Simulation summary

DD-PBE0 gives interstitial H in amorphous In-Ga-Zn oxide (In:Ga:Zn = 1:4:1) (mean over sites) (remark: a learned potential made the glass; not checked against measurements; in r2SCAN it would probably ionise first at some sites; a larger cell would probably lower r2SCAN's barrier at some sites) a min. single-hop energy barrier for hydroxyl formation from H bound to metal, charge state -1 of 1.29 eV.
LC-ωPBE-D3(BJ)/SMD//B3LYP-D4 predicts that the aqueous oxidation of the Si-Si bond of SiH(SiH3)2-SiH3 (a cluster model of silicon) by H2O2 with F⁻ (3 further explicit waters, etchant at 1 mol/L, its parts already together, multistep oxidation) (remark: this method missed its lab check; in ωB97M-V/SMD it lies below a neighboring minimum, so is no barrier from that side) has a G(TS1) − ΣG(isolated reactants) at 25 °C (Si–O bond formation and 2 H transfers) of 72.0 kJ mol⁻¹.
detailed balance with unit sticking on optB88-vdW//rev-vdW-DF2 gives CpH adsorbed on Sc/Si-terminated ScSi(010) (axes c < a < b) (remark: the same calculation in rev-vdW-DF2 missed its lab check on binding energies) a log10 of the thermal desorption rate constant k_des in s⁻¹ at 200 °C of 1.0, a log10 of the thermal desorption rate constant k_des in s⁻¹ at 300 °C of 3.8 and a log10 of the thermal desorption rate constant k_des in s⁻¹ at 400 °C of 5.7.
PBE0-D3(BJ)/SMD//B3LYP-D4 predicts that Si–Si bond cleavage in the SiGeSn cluster model Si(SiH3)(SnH3)(OH)-SiH3 by F⁻ in aqueous solution (3 added explicit waters, c(etchant) = 1 mol/L, associative path instead of the lowest path located) (remark: this method missed its lab check) has a ΔG‡ at 25 °C (maximum rise in G from the reactants or any prior minimum) of 81.0 kJ mol⁻¹.
RPBE on rescaled r2SCAN geometries predicts that a self-supporting film (orientation (100), thickness 1.86 nm) of AlNi [#221] (13 atomic planes thick, aluminum outermost on each side) has a DOS at EF of 0.540 states/(eV atom).
optB88-vdW//rev-vdW-DF2 predicts that BN(C(CH3)(NCH3))(CH3) adsorbed on the Ru(0001) surface (remark: the same calculation in rev-vdW-DF2 missed its lab check) has a reaction energy of formation from gaseous BH3, NH3, CH4 and H2 of 0.77 eV.
DFT-r2SCAN gives an In atom (bonded to 6 O at 2.07 to 2.28 Å) in amorphous form of InGaZnO4 (pristine structure from quench run 2) (remark: such values missed their lab check, which had only other elements; a learned potential made the glass) a nuclear quadrupole interaction constant C_Q(¹¹⁵In) of -150 MHz and an electric field gradient asymmetry parameter of 0.36.
HSE06-D3//r2SCAN+rVV10 predicts that SiH3(NiPr2) on the (001) face of fluorinated monoclinic HfO2 with 7.6 bridging F/nm² (adsorbed without dissociation, 0.95/nm²) (remark: not checked against measurements; one of several forms of this termination; the surface is metastable, as it has a lower form) has an adsorption energy E_ads (negative = exothermic) of -1.09 eV.
r2SCAN+rVV10//rev-vdW-DF2 predicts that CHCO* + O* → CCO* + OH* on Cu(111) (remark: not checked against measurements) has a reaction energy at infinite separation of the adsorbed species of -0.65 eV.
HSE06-D3(BJ)//r2SCAN+rVV10 gives the reaction In(CH3)3(g) → In(CH3)2* + CH3* (dissociative adsorption; In(CH3)2 goes to the N atom and CH3 to the Al atom) at two bonded surface atoms (bare Al and bare N) on clean AlN (10-10) (1.23 nm² surface cell) (remark: not checked against measurements) a reaction energy relative to the separated reactants of -2.84 eV.
ωB97M-V/SMD//B3LYP-D4 gives HF-mediated Zr–O bond scission in the ZrO2 model cluster ZrF3-OZr(OH)3 in water (1 M etchant, 3 more waters treated explicitly, bond from the metal to the incoming group forms first) (remark: this method missed its lab check; another path, with a much lower barrier, may be taken instead; the metal has fewer neighbors than in many solids, so may react far more easily than its film; the metal may hold too few waters; ωB97M-V's barriers on metals are below measured ones; forms with a further bridge, which can be much lower, were left out) a gas-phase electronic energy component of the Gibbs free energy of activation at 25 °C of 45.1 kJ mol⁻¹, a continuum solvation component of the Gibbs free energy barrier at 25 °C of 13.2 kJ mol⁻¹, a ZPE correction to the activation free energy at 25 °C of -2.5 kJ mol⁻¹, a thermal enthalpy contribution to ΔG‡ at 25 °C of -1.6 kJ mol⁻¹ and an entropic barrier −TΔS‡ at 25 °C of 2.7 kJ mol⁻¹.
PBEsol on r2SCAN geometries gives the mean line of the regular O atoms 3 to 5.5 Å from the metal in the monoclinic HfO2(010) in a stack of TiN(001)/m-HfO2(010)/TiN(001) (+7.5 O/nm²) (remark: one small model of the interface) an RMS deviation of per-atom initial-state O 1s shifts from their mean of 0.21 eV.
PBE0-D3(BJ)/SMD//B3LYP-D4 gives the aqueous-phase reaction of CH3COOH with Si(NH2)4 to form Si(NH2)3(OC(O)(CH3)) and NH3 (undissociated species, c = 1 mol/L, pure H2O as implicit solvent only) (remark: checked against only a few measurements) a free energy of reaction ΔGr (T = 25 °C) of -35.1 kJ mol⁻¹.
PBE0-D3(BJ)//ωB97X-D3(BJ) gives gaseous IrOBr (name: bromooxoiridium) (remark: not checked against measurements) a vertical IE of 9.77 eV, an adiabatic ionisation energy of 9.68 eV and an electron affinity (vertical) of 2.46 eV.
DFT-r2SCAN predicts that substitutional Ru on the Rh site at the (111) intrinsic stacking fault in Rh [#225] (remark: this method missed its lab check) has a change in fault energy per 1% of sites, estimated for a dilute random solid solution of -4.7 mJ/m².
ωB97M-V//r2SCAN+rVV10 predicts that the ligand transfer F* + SnCl4 → Cl* + SnFCl3, which hands Cl to a top Al atom (originally bonded to 5 F) on alpha-AlF3 (01-12), 5-fold coordinated site (1.92 nm² surface cell) (remark: r2SCAN+rVV10 missed its lab check on barriers; a higher saddle may lie on the way; no saddle was found; the ligand ends on another atom) has an Ea,overall (largest rise from any state to a later one, incl. desorption) of 2.04 eV.